Simulation summary

compound; space group; system; theory; result
monoclinic Si₆C₅Ge; Cm; (001)-plane biaxial strain: +0.5%; DFT-PBE; "lattice parameter along the a axis 17.12 Å; b lattice parameter 3.181 Å; unit-cell parameter c 5.301 Å; ρ_calc 3.466 g/cm^3; average distance from each atom to its closest neighbor 1.939 Å; minimum first-shell coordination distance d_min of C 1.864 Å"
Pb4Zn2SeTe5; Pm; -2.4% biaxial strain in the (010) plane, other dimensions held; HSE06@PBE; computed band gap 0.86 eV
Si3GeO8; Immm; -; DFT-PBE; "ρ_calc 4.660 g/cm^3; average distance from each atom to its closest neighbor 1.789 Å; lattice parameter along the a axis 5.497 Å; b lattice parameter 6.050 Å; unit-cell parameter c 6.104 Å; avg. NN distance at the Si site (6 neighbors) 1.808 Å"
theta-Ga₂Cu; -; (001)-plane biaxial strain: -0.75%; vdW-DF-cx; wavenumber of the lowest-lying optical phonon at the Brillouin zone centre (negative if imaginary) 76.41 cm^-1